a-InGaZnO (In:Ga:Zn = 4:2:3), Ga atom (bonded to 5 O; 2.76 Å from the defect) at interstitial H (charge +1; as a hydroxyl; nearest metals Ga at 2.4 Å, In at 2.7 Å, Ga at 2.8 Å, In at 2.8 Å and In at 2.8 Å); r²SCAN (remark: not checked against measurements; a learned potential made the glass; without the cell's charged background, about 0.2 eV higher per unit of positive charge; with the core hole its sign may differ); Ga 1s BE shift (initial state only) vs. mean Ga BE of the defect-free film 0.19 eV; Ga 1s binding energy shift without final-state effects, relative to the same atom in the absence of the defect 0.20 eV
amorphous Ga-Zn oxide (Ga:Zn = 2:1), Ga atom (bonded to 5 O; 3.96 Å from the defect) at an O vacancy (charge +2; the missing O was bonded to 3 Ga; nearest metals Ga at 2.0 Å, Ga at 2.2 Å, Ga at 2.4 Å, Zn at 3.1 Å and Ga at 3.1 Å); r²SCAN (remark: not checked against measurements; a learned potential made the glass; without the cell's charged background, about 0.2 eV higher per unit of positive charge; with the core hole its sign may differ); Ga 1s BE shift (initial state only) vs. mean Ga BE of the defect-free film 0.46 eV; Ga 1s binding energy shift without final-state effects, relative to the same atom in the absence of the defect 0.51 eV
amorphous form of InGaZnO4, Ga atom (bonded to 4 O; 3.60 Å from the defect) at an O vacancy (charge +2; the missing O was bonded to 2 In and 1 Zn; nearest metals In at 2.0 Å, In at 2.1 Å, Zn at 2.8 Å, Zn at 3.5 Å and Ga at 3.6 Å); r²SCAN (remark: not checked against measurements; a learned potential made the glass; includes a lasting rearrangement of the glass; without the cell's charged background, about 0.2 eV higher per unit of positive charge; with the core hole its sign may differ); Ga 1s BE shift (initial state only) vs. mean Ga BE of the defect-free film 0.10 eV; Ga 1s binding energy shift without final-state effects, relative to the same atom in the absence of the defect 0.18 eV
amorphous form of Ga2O3, Ga atom (bonded to 5 O; 3.57 Å from the defect) at interstitial H (charge -1; as H on metal; nearest metals Ga at 1.5 Å, Ga at 2.3 Å, Ga at 3.0 Å, Ga at 3.4 Å and Ga at 3.5 Å); r²SCAN (remark: not checked against measurements; a learned potential made the glass; usually not the lowest form at this charge; includes a lasting rearrangement of the glass; without the cell's charged background, about 0.2 eV higher per unit of positive charge; with the core hole its sign may differ); Ga 1s BE shift (initial state only) vs. mean Ga BE of the defect-free film -0.28 eV; Ga 1s binding energy shift without final-state effects, relative to the same atom in the absence of the defect -0.17 eV
a-InGaZnO (In:Ga:Zn = 3:1:2), Ga atom (bonded to 5 O; to 4 O without the defect; 2.94 Å from the defect) at interstitial H (charge +1; as a hydroxyl; nearest metals In at 2.6 Å, In at 2.6 Å, In at 2.7 Å, Ga at 2.8 Å and Ga at 2.9 Å); r²SCAN (remark: not checked against measurements; a learned potential made the glass; without the cell's charged background, about 0.2 eV higher per unit of positive charge; with the core hole its sign may differ); Ga 1s BE shift (initial state only) vs. mean Ga BE of the defect-free film 0.31 eV; Ga 1s binding energy shift without final-state effects, relative to the same atom in the absence of the defect -0.05 eV
a-InGaZnO (In:Ga:Zn = 1:2:1), Ga atom (bonded to 4 O; 2.42 Å from the defect) at interstitial H (charge +1; as a hydroxyl; nearest metals Ga at 2.4 Å, Ga at 2.4 Å, Ga at 2.7 Å, Ga at 2.8 Å and Ga at 3.2 Å); r²SCAN (remark: not checked against measurements; a learned potential made the glass; includes a lasting rearrangement of the glass; without the cell's charged background, about 0.2 eV higher per unit of positive charge; with the core hole its sign may differ); Ga 1s BE shift (initial state only) vs. mean Ga BE of the defect-free film -0.06 eV; Ga 1s binding energy shift without final-state effects, relative to the same atom in the absence of the defect 0.09 eV
a-InGaZnO (In:Ga:Zn = 2:1:1), Ga atom (neighbours O at 1.88, 1.89, 1.91, 1.96 and 2.19 Å; nearest metal Zn at 2.94 Å), quenched structure 5, no defects; r²SCAN (remark: not checked against measurements; a learned potential made the glass); Ga 1s BE shift (initial state only) vs. mean Ga BE of the defect-free film -0.17 eV
a-InGaZnO (In:Ga:Zn = 1:3:2), Ga atom (bonded to 4 O; 3.32 Å from the defect) at interstitial H (charge -1; as a hydroxyl; nearest metals Ga at 2.3 Å, Zn at 2.6 Å, Ga at 2.7 Å, Zn at 2.9 Å and Zn at 3.3 Å); r²SCAN (remark: not checked against measurements; a learned potential made the glass; metals trap two of the electrons, and in HSE06 such forms are almost never as stable as charge +1; without the cell's charged background, about 0.2 eV higher per unit of positive charge; with the core hole its sign may differ); Ga 1s BE shift (initial state only) vs. mean Ga BE of the defect-free film -0.12 eV; Ga 1s binding energy shift without final-state effects, relative to the same atom in the absence of the defect -0.20 eV
a-InGaZnO (In:Ga:Zn = 2:2:1), Ga atom (neighbours O at 1.80, 1.90, 1.90, 1.97 and 2.00 Å; nearest metal Ga at 2.87 Å; 2.33 Å from the defect) at interstitial H (charge +1; as a hydroxyl; nearest metals Ga at 2.3 Å, Ga at 2.5 Å, Ga at 2.5 Å, In at 2.6 Å and Zn at 3.0 Å); r²SCAN (remark: not checked against measurements; a learned potential made the glass; without the cell's charged background, about 0.2 eV higher per unit of positive charge; with the core hole its sign may differ); Ga 1s BE shift (initial state only) vs. mean Ga BE of the defect-free film 0.08 eV; Ga 1s binding energy shift without final-state effects, relative to the same atom in the absence of the defect 0.47 eV
amorphous In-Ga-Zn oxide (In:Ga:Zn = 1:4:1), Ga atom (bonded to 4 O; 3.74 Å from the defect) at an O vacancy holding one H (charge -1; as H on metal; the missing O was bonded to 1 In and 2 Ga; nearest metals Ga at 1.4 Å, In at 1.9 Å, Ga at 2.1 Å, In at 3.4 Å and Ga at 3.5 Å); r²SCAN (remark: not checked against measurements; a learned potential made the glass; metals trap two of the electrons, and in HSE06 such forms are almost never as stable as charge +1; without the cell's charged background, about 0.2 eV higher per unit of positive charge; with the core hole its sign may differ); Ga 1s BE shift (initial state only) vs. mean Ga BE of the defect-free film -0.03 eV; Ga 1s binding energy shift without final-state effects, relative to the same atom in the absence of the defect -0.18 eV
amorphous In-Ga oxide (In:Ga = 3:1), Ga atom (bonded to 5 O; 2.77 Å from the defect) at interstitial H (charge -1; as H on metal; nearest metals In at 1.8 Å, In at 1.9 Å, Ga at 2.8 Å, Ga at 3.0 Å and Ga at 3.7 Å); r²SCAN (remark: not checked against measurements; a learned potential made the glass; usually not the lowest form at this charge; without the cell's charged background, about 0.2 eV higher per unit of positive charge; with the core hole its sign may differ); Ga 1s BE shift (initial state only) vs. mean Ga BE of the defect-free film -0.10 eV; Ga 1s binding energy shift without final-state effects, relative to the same atom in the absence of the defect -0.07 eV
amorphous In-Ga-Zn oxide (In:Ga:Zn = 1:1:2), Ga atom (with a share of the trapped electrons; neighbours O at 1.85, 1.90 and 1.93 Å; nearest metal Ga at 2.47 Å; 1.4 Å from the defect) at an O vacancy (charge 0; the missing O was bonded to 2 Ga and 1 Zn; nearest metals Ga at 1.4 Å, Ga at 1.4 Å, Zn at 2.1 Å, In at 3.1 Å and Zn at 3.2 Å); r²SCAN (remark: not checked against measurements; a learned potential made the glass; with the core hole its sign may differ); Ga 1s BE shift (initial state only) vs. mean Ga BE of the defect-free film 0.09 eV; Ga 1s binding energy shift without final-state effects, relative to the same atom in the absence of the defect 0.38 eV
amorphous In-Ga mixed oxide with a molar In-to-Ga ratio of 1:2, Ga atom (bonded to 4 O; 3.60 Å from the defect) at an O vacancy holding two H (charge 0; as two H on metals; the missing O was bonded to 4 Ga; nearest metals Ga at 1.6 Å, Ga at 2.1 Å, Ga at 2.3 Å, Ga at 2.3 Å and Ga at 3.2 Å); r²SCAN (remark: not checked against measurements; a learned potential made the glass; with the core hole its sign may differ); Ga 1s BE shift (initial state only) vs. mean Ga BE of the defect-free film 0.40 eV; Ga 1s binding energy shift without final-state effects, relative to the same atom in the absence of the defect 0.28 eV
amorphous In-Ga-Zn oxide (In:Ga:Zn = 5:1:6), Ga atom (bonded to 4 O; 3.18 Å from the defect) at interstitial H (charge +1; as a hydroxyl; nearest metals Zn at 2.5 Å, In at 2.6 Å, In at 2.7 Å, In at 3.1 Å and Ga at 3.2 Å); r²SCAN (remark: not checked against measurements; a learned potential made the glass; without the cell's charged background, about 0.2 eV higher per unit of positive charge; with the core hole its sign may differ); Ga 1s BE shift (initial state only) vs. mean Ga BE of the defect-free film -0.40 eV; Ga 1s binding energy shift without final-state effects, relative to the same atom in the absence of the defect -0.24 eV
a-InGaZnO (In:Ga:Zn = 3:2:1), Ga atom (bonded to 4 O; 3.75 Å from the defect) at an O vacancy holding one H (charge +1; as H on metal; the missing O was bonded to 2 In and 1 Zn; nearest metals In at 1.9 Å, Zn at 2.3 Å, In at 2.6 Å, Ga at 2.9 Å and Ga at 3.3 Å); r²SCAN (remark: not checked against measurements; a learned potential made the glass; includes a lasting rearrangement of the glass; without the cell's charged background, about 0.2 eV higher per unit of positive charge; with the core hole its sign may differ); Ga 1s BE shift (initial state only) vs. mean Ga BE of the defect-free film 0.33 eV; Ga 1s binding energy shift without final-state effects, relative to the same atom in the absence of the defect 0.36 eV
amorphous In-Ga-Zn oxide (In:Ga:Zn = 1:3:6), Ga atom (bonded to 5 O; 3.49 Å from the defect) at interstitial H (charge -1; as H on metal; nearest metals Ga at 1.6 Å, Zn at 1.9 Å, Ga at 2.5 Å, Zn at 3.2 Å and Zn at 3.5 Å); r²SCAN (remark: not checked against measurements; a learned potential made the glass; usually not the lowest form at this charge; without the cell's charged background, about 0.2 eV higher per unit of positive charge; with the core hole its sign may differ); Ga 1s BE shift (initial state only) vs. mean Ga BE of the defect-free film 0.25 eV; Ga 1s binding energy shift without final-state effects, relative to the same atom in the absence of the defect -0.06 eV